DFT results

Within LDA, MoW2NbSe8 (space group Pmm2) (+1% uniaxial strain along [001]) (remark: doubtful: the average over energy may be far from the value at the Fermi level itself, and can even change the other way) is found to have a density of states within about 0.4 eV of the Fermi level of 0.269 states/eV per atom.
FeCo2Pd (space group P4/mmm) was studied in PBEsol, where its density equals 9.854 g/cm³, its mean distance to the nearest neighbour equals 2.553 Å, its lattice constant a equals 3.611 Å, its lattice constant c equals 3.620 Å and its mean distance from the Pd site to its 12 nearest neighbours equals 2.556 Å.